| Crystal | Space group | Case | Functional | Result | experiment |
|---|---|---|---|---|---|
| Al2NP | R3m | - | vdW-DF-cx | bulk modulus K 108 GPa | - |
| anatase TiO₂ | - | (100) biaxial strain, ε∥ = -3%, ε⊥ = 0 | HSEsol | calculated band gap 3.6 eV | unstrained TiO2 (anatase, I41/amd): band gap 3.2 eV |